Simulation summary

tetragonal RuFeY2 (112) surface (No. 139) | DFT-r2SCAN | E_vac − E_F 3.07 eV
TcRu3 (Pmmn), (010) surface | DFT-r2SCAN | E_vac − E_F 4.82 eV
orthorhombic TiNiSi (Pnma), (013) surface, no spin | DFT-r2SCAN | E_vac − E_F 4.41 eV
orthorhombic PdCo (111) surface (No. 63) | DFT-r2SCAN | E_vac − E_F 4.79 eV
triclinic Fe13Si2 (11-2) surface (No. 2) | DFT-r2SCAN | E_vac − E_F 4.76 eV
tetragonal Fe4WSiB2 (102) surface (No. 140) | DFT-r2SCAN | E_vac − E_F 4.54 eV
tetragonal Co4ThLaB4 (001) surface (No. 123), no spin | DFT-r2SCAN | E_vac − E_F 2.02 eV
orthorhombic Cd5CuPd6 (100) surface (No. 71) | DFT-r2SCAN | E_vac − E_F 4.28 eV
orthorhombic Nb2N3 (101) surface (No. 62) | DFT-r2SCAN | E_vac − E_F 5.13 eV
tetragonal hafnium dinitride (114) surface (No. 140) | DFT-r2SCAN | E_vac − E_F 4.00 eV
orthorhombic CoYSi2 (001) surface (No. 71), no spin | DFT-r2SCAN | E_vac − E_F 3.40 eV
tetragonal Ni4ScSi2 (301) surface (No. 136), no spin | DFT-r2SCAN | E_vac − E_F 4.37 eV
orthorhombic CuRhTa (011) surface (No. 63) | DFT-r2SCAN | E_vac − E_F 4.18 eV
monoclinic VRhTe2 (110) surface (No. 11) | r2SCAN+rVV10 | E_vac − E_F 4.47 eV
cubic Laves phase Co2Y (311) surface | DFT-r2SCAN | E_vac − E_F 3.32 eV
orthorhombic PdVSi (001) surface (No. 62) | DFT-r2SCAN | E_vac − E_F 4.18 eV
orthorhombic Nb4SiC2 (130) surface (No. 63) | DFT-r2SCAN | E_vac − E_F 4.15 eV
cubic NiNb3 (210) surface (No. 223), no spin | DFT-r2SCAN | E_vac − E_F 3.99 eV
orthorhombic NiSc3C4 (114) surface (No. 71), no spin | DFT-r2SCAN | E_vac − E_F 3.00 eV
orthorhombic Ga2Ni3As (120) surface (No. 62), no spin | DFT-r2SCAN | E_vac − E_F 4.69 eV
ThCo2 (I41/amd), (112) surface | DFT-r2SCAN | E_vac − E_F 3.63 eV
orthorhombic Mo2NiLiN4 (102) surface (No. 57) | DFT-PBEsol | E_vac − E_F 4.13 eV
trigonal GaZnMn4 (11-20) surface (No. 156) | DFT-r2SCAN | E_vac − E_F 4.42 eV
MgBe3C2 (P63mc), (10-10) surface | DFT-r2SCAN | E_vac − E_F 2.94 eV
orthorhombic Cu4MgY (221) surface (No. 65) | DFT-r2SCAN | E_vac − E_F 3.62 eV
orthorhombic Fe2MnB (001) surface (No. 62) | DFT-PBEsol | E_vac − E_F 4.29 eV
hexagonal chromium arsenide (10-11) surface (No. 194) | DFT-r2SCAN | E_vac − E_F 4.32 eV
orthorhombic Mn2TaB4 (112) surface (No. 71) | DFT-r2SCAN | E_vac − E_F 4.65 eV
tetragonal MnLaSiB3 (112) surface (No. 139) | DFT-r2SCAN | E_vac − E_F 3.48 eV
YNb2O6 (Pnma), (201) surface | DFT-r2SCAN | E_vac − E_F 2.86 eV
cubic Os3UB (100) surface (No. 221) | DFT-PBEsol | E_vac − E_F 4.03 eV
tetragonal GaPd6V (113) surface (No. 123) | DFT-r2SCAN | E_vac − E_F 4.67 eV